tetragonal CuBS2 in I-42d, #122, Ni_Cu center, 1 out of 8
functional: TM
remark: doubtful: it includes the strain energy of another functional's geometry
substitution energy E_sub: 0.28 eV